Computed values

Task: estimate the DFT-r2SCAN result for molybdenum monophosphide [P-6m2] (spin-orbit: if heavy).
Answer: line resistivity at 8 nm linewidth and 300 K (square cross-section) 17.2 uOhm cm

Q: What does DFT-PBEsol give for Na2NiBeGa4As3 [R3m]?
A: The line resistivity at 8 nm linewidth and 300 K (square cross-section) is 31.3 uOhm cm.

Task: estimate the DFT-PBEsol result for MgZr2H6 [P-3m1].
Answer: line resistivity at 8 nm linewidth and 300 K (square cross-section) 30.8 uOhm cm

Q: What does DFT-PBEsol give for Cr2AlB2 [Cmmm]?
A: The line resistivity at 8 nm linewidth and 300 K (square cross-section) is 9.5 uOhm cm.

Task: estimate the DFT-PBEsol result for Ca2Mg2Cu6Zn9 [R-3m].
Answer: line resistivity at 8 nm linewidth and 300 K (square cross-section) 25.8 uOhm cm

Task: estimate the DFT-PBEsol result for Y5SeS4 [I4/m].
Answer: line resistivity at 8 nm linewidth and 300 K (square cross-section) 30.8 uOhm cm

Task: estimate the DFT-PBEsol result for CsKCl [R3m].
Answer: line resistivity at 8 nm linewidth and 300 K (square cross-section) 41.6 uOhm cm

Task: estimate the DFT-PBEsol result for Ti3MoC4 [R-3m].
Answer: line resistivity at 8 nm linewidth and 300 K (square cross-section) 62.5 uOhm cm

Q: What does DFT-PBEsol give for Pd5Cu2In2 [Cmcm]?
A: The line resistivity at 8 nm linewidth and 300 K (square cross-section) is 17.3 uOhm cm.

Task: estimate the DFT-PBEsol result for HoRu3B2 [P6/mmm].
Answer: line resistivity at 8 nm linewidth and 300 K (square cross-section) 28.0 uOhm cm

Task: estimate the DFT-PBEsol result for NaPt3O6 [Cmmm].
Answer: line resistivity at 8 nm linewidth and 300 K (square cross-section) 15.6 uOhm cm